Computed values

Within PBE, InAl5P6 in P3m1 is found to have an effective mass of electrons of 0.40 mₑ.
Within PBE, ordered Sn0.2Si0.8C in R3m (-1% biaxial strain in the (0001) plane) is found to have an effective mass of electrons of 0.39 mₑ.